We ran PBEsol ΔSCF on HSE06 geometries on a Si atom (bonded to 3 O at 1.61 to 1.67 Å and 1 Si at 2.37 Å; 1.1 Å from the defect's centre; 2.1 Å into the amorphous SiO2 from the interface) at an O vacancy (charge -2; 2.0 Å into the amorphous SiO2 from the interface) in a stack of SiO2 on (11-20) 4H-SiC (remark: atoms' shifts narrowly missed their lab check; one small model of the interface; its carriers may lie in a trap of the stack's own; the defect has rebonded away from its first site; the frozen core made Si's shifts 12% too large in test molecules; includes this model's interface dipole) and found that its final-state contribution to the Si 2p core-level shift relative to the mean line inside defect-free 4H-SiC is 0.85 eV.
We ran HSE06 on Si on In's site next to a vacancy of In in zinc-blende InP [F-43m] (charge -1, spin 1/2, about C1 symmetry, nucleus: P with 3 In at 2.55 to 2.56 Å, with the most spin) (remark: the isotropic part lacks core polarization) and found that its smallest-magnitude principal value of the ³¹P hyperfine tensor is 85.7 MHz, its intermediate-magnitude principal value of the ³¹P hyperfine tensor is 86.2 MHz and its strongest principal phosphorus-31 hyperfine coupling is 795 MHz.
When an O atom (bonded to 4 Zn; 3.31 Å from the defect) at an O vacancy (charge 0; the missing O was bonded to 1 In and 3 Zn; nearest metals In at 2.1 Å, Zn at 2.2 Å, Zn at 2.5 Å, Zn at 2.7 Å and Zn at 3.1 Å) in amorphous In-Zn oxide (In:Zn = 1:5) is calculated with LAK on r2SCAN geometries (remark: such values missed their lab check; a learned potential made the glass; it may ionize in a larger cell; the sign means little, as η is near 1), the NQCC C_Q for ¹⁷O is -2.45 MHz.
When the TaHI4 + SiH4 → TaH2I3 + SiH3I TS (ligand exchange, gas phase) (singlet path) is calculated with ωB97X-D3(BJ), the imaginary frequency magnitude is 245 cm-1, the length of the additional Ta-Si bond between the two reactants is 3.26 Å, the MBO(Ta–Si) for the additional bond between reactants 1 and 2 is 0.21 and the overall charge on the first reactant's atoms by Hirshfeld (stockholder) partitioning is 0.05 e.
We ran DD-r2SCAN on the Mg_Zr–Ta_Zr center in baddeleyite (O2Zr) (in its lowest form at each charge) (remark: not checked against measurements) and found that its lowest eigenvalue of the elastic dipole tensor in charge state -1, with the Fermi level at the VBM (positive for lattice expansion) is -10.0 eV, its median eigenvalue of P_ij for q = -1 and E_F = E_v (positive = lattice expansion) is -4.1 eV and its largest principal elastic dipole component, q = -1, Fermi level referenced to and set at the VBM (positive sign for lattice dilation) is -2.6 eV.
When one Ag atom replacing one Al atom 2.9 Å under the Al-terminated (100) face of NiAl is calculated with r2SCAN+rVV10 on rescaled rev-vdW-DF2 geometries (remark: the same calculation in rev-vdW-DF2 missed its lab check on pure metals), the segregation energy ΔE_seg referenced to a like site 5.7 Å beneath the surface (negative values favour this site) is -0.43 eV.
When the Ca_Ga–V_O center in β-Ga2O3 (charge 0, spin 1/2, on the O site with 3 Ga at a mean 1.91 Å and the Ga site with 6 O at a mean 2.00 Å, about C1 symmetry, nucleus: Ga with 3 O at 1.83 to 1.86 Å, with the most spin) is calculated with DD-PBE0 on HSE06 geometries (remark: this charge is never the stable one; the isotropic part lacks core polarization), the isotropic hyperfine parameter a(⁶⁹Ga) is 2265 MHz and the ⁶⁹Ga anisotropic hyperfine parameter b (A∥ = a + 2b) is 83.0 MHz.
We ran rev-vdW-DF2 on the reaction Hf(N(CH3)2)2(Cp)* → Hf(N(CH3)2)2* + (Cp)* on Si-terminated HfSi(210) (axes b < c < a) (remark: this method missed its lab check; DFT didn't follow the whole path) and found that its barrier height from the adsorbed reactant to the transition state is 1.43 eV.
When a surface O atom (bonded to 3 La, and to B of the adsorbate; 0.8 Å below the adsorbate-free surface's top heavy atom) beside reacted B2H6 (rearranged) on hydroxylated (0001) surface of hexagonal La2O3 with 10.0 OH groups per nm² (coverage 0.83 per nm²) is calculated with r2SCAN on r2SCAN+rVV10 geometries (remark: one of several forms of this termination; the surface is metastable, as it has a lower form; other products may be lower), the initial-state Bader charge of O (no core hole) is -1.53 e.
When Al(N(CH3)2) adsorbed on Al-terminated D023-ZrAl3(110) is calculated with rev-vdW-DF2, the q_ads (Bader) is -0.28 e, the ΔΦ (after minus before adsorption) at one adsorbate per 1.47 nm² is -0.48 eV and the highest harmonic wavenumber of the adsorbate is 3002 cm-1.
We ran r2SCAN+rVV10 on a shorted MIM capacitor with a wurtzite Al0.67Sc0.33N(0001) dielectric and Mo(110) electrodes (8 cation planes thick, ordered alloy with zigzag chains of the rarer cation, bcc Mo strained to fit the film, abrupt single-domain model, with 1/3 H added for each outermost cation at its top interface, polarized toward the top interface, planes counted from the interface that the polarization points away from) (remark: not checked against measurements) and found that its out-of-plane polar cation–anion displacement δ_z in cation plane 1 is 0.54 Å, its out-of-plane polar cation–anion displacement δ_z in cation plane 2 is 0.51 Å, its out-of-plane polar cation–anion displacement δ_z in cation plane 3 is 0.52 Å, its out-of-plane polar cation–anion displacement δ_z in cation plane 4 is 0.52 Å, its out-of-plane polar cation–anion displacement δ_z in cation plane 5 is 0.52 Å and its out-of-plane polar cation–anion displacement δ_z in cation plane 6 is 0.52 Å.
When Bi on Ge's site next to C on Ge's site in diamond-cubic Ge [Fd-3m] (at the measured lattice, charge 0, spin 1/2, about C3v symmetry, nucleus: Ge with 4 Ge at 2.45 Å, 8.37 Å from the atom with the most spin, mean of 3 alike) is calculated with DD-PBE0 on HSE06 geometries, the Voronoi atomic spin population ρ is 0.015 electrons.
When the PtSe2/In2Te3 heterobilayer with polar α-In2Se3-type In2Te3 (2×2 on √3×√3 cells, rotated by 30°, the polar layer strained to fit, the polar layer's dipole towards PtSe2, which lies on its fourfold side) is calculated with rev-vdW-DF2 with spin-orbit coupling (remark: not checked against measurements), the valence-band maximum (VBM) referenced to the upper vacuum level, at the zone-folded Γ point of the supercell is -4.752 eV, the wavefunction weight on layer 1 from the bottom at the valence band edge E_v is 100 %, the wavefunction weight on layer 2 from the bottom at the valence band edge E_v is 0.00 %, the CBM at supercell M, relative to the vacuum level on the upper side is -4.570 eV, the layer 1 character of the conduction-band minimum (bottom layer = 1) is 25 % and the layer 2 character of the conduction-band minimum (bottom layer = 1) is 75 %.
We ran r2SCAN-D4//rev-vdW-DF2 on solid Cr(C7H5N)2 (C7H5N has SMILES N#Cc1ccccc1) (molecular crystal, space group P21/c, 4 formula units per primitive cell) (remark: the same calculation in rev-vdW-DF2 missed its lab check on differences between like compounds) and found that its static sublimation energy without vibrational contributions is 121.4 kJ/mol, its sublimation enthalpy ΔH_sub at 298 K is 115.6 kJ/mol and its D4 dispersion correction to the static sublimation energy is 64.3 kJ/mol.
We ran r²SCAN on a vacant Si site near the interface between a SiO2 overlayer and Si0.75Ge0.25(110) constrained to the in-plane lattice of Si (2.9 Å into the Si0.75Ge0.25 from interface 1) (remark: one site in one model; includes a wider rearrangement of the stack; its rebonding leaves an atom further out short of a bond; the same calculation in HSE06 missed its lab check) and found that its trap energy E_T − E_V for the 0/-2 transition, with respect to the Si0.75Ge0.25 valence band is 0.50 eV.
When the Be_Si–Sc_Si center in 4H-CSi [P6_3mc] (4H polytype, charge 0, spin 1/2, on the quasi-cubic site of Si and the quasi-cubic site of Si, about C1 symmetry, nucleus: Be with 4 C at 1.76 to 1.91 Å, part of the defect, 1.91 Å from the atom with the most spin) is calculated with HSE06, the ⁹Be isotropic hyperfine interaction constant a is 0.20 MHz, the ⁹Be dipolar HFC constant A_dip (A∥ = A_iso + 2A_dip) is -1.74 MHz, the Voronoi atomic spin population ρ is 0.116 electrons, the PAW-sphere s spin population of the atom is 0.001 electrons and the atomic p spin population ρ_p (PAW sphere) is 0.044 electrons.
When CH3OH* → CH3* + OH* on molybdenum(110) with a preadsorbed acac layer of 2.3 acac per nm² (1.75 nm² cell, acac: acetylacetonate) is calculated with harmonic transition-state theory on rev-vdW-DF2 (remark: this method missed its lab check on clean surfaces' barriers; the layer rearranges into a lower form than its reference; the layer has a lower arrangement that the search missed; the barrier may be too low, as DFT didn't follow the whole path), the log10 k_b (s⁻¹ per site, unit coverages) at 300 °C is -11.1.
When vacancy-assisted diffusion of substitutional Cr on Ta sites in theta-NTa (path: the lowest for long-range travel within one plane) is calculated with PBEsol (remark: a rival form or path lies close; a doubtful electronic state; not checked against measurements), the activation energy for migration under hydrostatic strain, volume change -1.5% is 3.448 eV, the activation energy for migration under hydrostatic strain, volume change +1.5% is 3.235 eV, the E_m at -2% biaxial (001) in-plane strain is 3.566 eV, the migration energy at -1% strain under uniaxial stress along [100], most favorable orientation is 3.287 eV and the migration energy at +1% strain under uniaxial stress along [100], most favorable orientation is 3.259 eV.
We ran HSE06 on W on Hf's site near the interface of monoclinic HfO2(001) on amorphous SiO2 (1.1 Å into the monoclinic HfO2 from interface 2, at a site bonded to 7 O, Fermi level at the VBM of monoclinic HfO2, against bcc W and hcp Hf) (remark: one site in one model; a hybrid's energy for a metal is a doubtful reference; not checked against measurements) and found that its formation energy, charge state +2 is -0.52 eV, its formation energy, charge state +1 is 2.58 eV, its formation energy, charge state 0 is 6.33 eV and its formation energy, charge state -1 is 11.46 eV.
We ran LC-ωPBE-D3(BJ)/SMD//B3LYP-D4 on Sc–O bond cleavage in Sc(OH)F(H2O)-OSc(OH)2(H2O) (a cluster model of Sc2O3) by OH⁻ in aqueous solution (3 further explicit waters, etchant at 1 mol/L, hydrolysis) (remark: this method missed its lab check; includes the metal's uptake of water; the metal may hold too few waters; forms with a further bridge, which can be much lower, were left out) and found that its ΔG(separated reactants → TS) at 25 °C for Sc–O rupture is -47.8 kJ/mol and its Gibbs free energy of the product complex relative to the separated reactants at 25 °C is -61.0 kJ/mol.
We ran PBEsol on ZrO2 in the tetragonal P42/nmc phase with 3.12% calcium and 3.12% tungsten substitution on the cation sublattice (stress-free, one quasi-random Zr30CaWO64 cell) (remark: the same calculation in r2SCAN+rVV10 missed its lab check) and found that its total energy difference with respect to the polar Pca2_1 polymorph is 13.6 meV per formula unit.
When K on Al's site in Al4Sb3As [P-43m] (an ordered alloy, in the growth that favours it most, with chemical potentials relative to the elements of -1.21 eV for K and -0.43 eV for Al) is calculated with r2SCAN+rVV10 with HSE06 band edges (remark: not converged with the cell's size; not checked against measurements), the defect formation energy at the valence band maximum (q = +2) is 3.17 eV, the defect formation energy at the valence band maximum (q = +1) is 3.08 eV, the defect formation energy at the valence band maximum (q = 0) is 3.34 eV, the defect formation energy at the valence band maximum (q = -1) is 3.85 eV, the defect formation energy at the valence band maximum (q = -2) is 4.78 eV and the formation energy ΔE_f with the Fermi level at the center of the bandgap is 3.14 eV.
When an O vacancy with added 2 H near the interface of SiO2 on Si(001) (model 2) (1.4 Å into the amorphous SiO2 from interface 1) is calculated with HSE06 (remark: one site in one model; not checked against measurements), the energy released on binding 2 free H atoms at constant charge 0 is 5.03 eV, the E_bind (positive = bound) referenced to 2 H atoms in vacuum, E_F = E_V of Si is 5.03 eV, the E_b(2 H), free-atom reference, positive if bound, E_F = E_VBM + E_g/2 of Si is 5.03 eV and the binding energy w.r.t. 2 gas-phase H atoms (positive when bound), Fermi level at the conduction band edge of Si is 5.03 eV.
We ran HSE06-D3(BJ)//r2SCAN+rVV10 on the etch step (*Ge)GeH3 + *Ge-H → *Ge + *Ge + GeH4(g) (GeH4 leaving, with a neighbour's H; once the site has reacted with 2 H2) on dimerized Si0.5Ge0.5(100)-(2×1) with all dimer atoms singly capped by hydrogen (1.22 nm² cell) (remark: its k-points omit Γ, so the gap may be too wide; one random arrangement of the alloy) and found that its computed initial thin-slab band gap including surface states is 2.19 eV, its HOMO level of the slab before the etch step (E_vac = 0) is -5.31 eV, its pre-reaction lowest unoccupied energy level of the slab with respect to vacuum is -3.12 eV and its computed electronic band gap of the thin slab in the transition structure, with surface states included is 0.92 eV.
We ran r2SCAN ΔSCF on the Ga_Sb–H_i center in zinc-blende GaSb (charge -1, atom: Ga with 1 H at 1.71 Å and 3 Ga at 2.42 Å, part of the defect) (remark: such values missed their lab check, which had only other elements; one k-point can split like atoms by about 0.3 eV) and found that its binding-energy shift of the Ga 2p photoemission peak from its position in the defect-free material is -1.02 eV, its initial-state Ga 2p binding-energy shift with respect to the pristine crystal is -0.95 eV and its core-hole screening component of the gallium 2p XPS chemical shift vs. the defect-free crystal is -0.07 eV.
When O on N's site next to Si on B's site in BN [F-43m] (in its lowest form at each charge) is calculated with HSE06 (remark: not checked against measurements), the relaxation volume of the defect with charge 0 is 9.0 Å3, the lowest (most negative or least positive) strain derivative of the formation energy among defect orientations, (001) biaxial tension, q = 0 is -471 meV/%, the largest (most positive or least negative) strain derivative of the formation energy among defect orientations, (001) biaxial tension, q = 0 is -117 meV/%, the dE_f/dε for uniaxial stress ∥ [110] (ε > 0 in tension, q = 0, min. over orientations) is -311 meV/% and the strain derivative of the defect formation energy for uniaxial stress along [110] (tensile strain positive), charge state 0, maximum over defect orientations is 11 meV/%.
When tungsten atoms randomly occupying aluminum lattice sites in AlRu [Pm-3m] (6.1 per 100 lattice sites, or 12% of the Al sites) is calculated with PBEsol, the crystal density is 9.14 g/cm^3 and the volume change relative to the perfect crystal with the same number of lattice sites (uncertainty at least 0.5 percentage points) is 1.4 %.
We ran optB86b-vdW on an antiparallel MgCl2/PtSe2 heterobilayer with AbC BaC stacking (MgCl2 on top) (sites lettered from the bottom, anions in capitals, strained to a common lattice) (remark: not checked against measurements) and found that its out-of-plane potential difference (top minus bottom, in vacuum) is 168.8 mV, its wavenumber of the rigid-layer shear mode is 17.2 cm-1 and its out-of-plane rigid-layer mode frequency is 34.6 cm-1.
We ran PBE0-D3(BJ)//ωB97X-D3(BJ) on the exchange reaction SiCl(CH3)3(g) + GeH4(g) → SiH(CH3)3(g) + GeH3Cl(g) (remark: not checked against measurements) and found that its ΔH‡ (298 K, singlet path, vs. separated reactants) is 199.2 kJ/mol.
When Cl diffusion along the Σ5 (210)[001] symmetric tilt grain boundary in fcc Rh is calculated with RPBE (remark: the same calculation in r2SCAN missed its lab check), the Q ∥ [001] (incl. any defect formation) is 0.90 eV, the Q ∥ [1-20] (incl. any defect formation) is 1.64 eV, the minimum activation energy over directions, referenced to bulk diffusion is -1.70 eV and the effective boundary activation energy with segregation, Q_gb + E_seg, minus the bulk activation energy (lowest-Q direction) is -3.13 eV.
When the aqueous cleavage of the Si-O bond of SiF3-OSi(OH)3 (a cluster model of SiO2) by acid hydrolysis with H3O⁺ (2 further explicit waters, etchant at 1 mol/L, associative path) is calculated with ωB97M-V/SMD//B3LYP-D4 (remark: this method missed its lab check; probably too high, as the hydronium must stay beside the bond), the relative electronic energy of intermediate 3 (adduct, separated reactants as zero) is -13.7 kJ/mol, the electronic energy of the fourth transition state (hydrogen transfer) relative to the isolated reactants is -7.3 kJ/mol, the ΔE(INT4, adduct) vs. separated reactants is -6.6 kJ/mol, the TS5 electronic energy for the Si–O scission step referenced to the reactants at infinite separation is -2.9 kJ/mol and the electronic energy of the post-reaction complex with respect to the separated reactants is -10.6 kJ/mol.
We ran HSE06 on the Ca_Hf–Ti_Hf center in monoclinic HfO2 (in its lowest form at each charge) (remark: the pair may not be bound; the supercell may bias an open shell's anisotropy; not checked against measurements) and found that its lowest eigenvalue of the elastic dipole tensor in charge state -3, with the Fermi level at the VBM (positive for lattice expansion) is 5.4 eV, its median eigenvalue of P_ij for q = -3 and E_F = E_v (positive = lattice expansion) is 8.0 eV and its largest principal elastic dipole component, q = -3, Fermi level referenced to and set at the VBM (positive sign for lattice dilation) is 20.1 eV.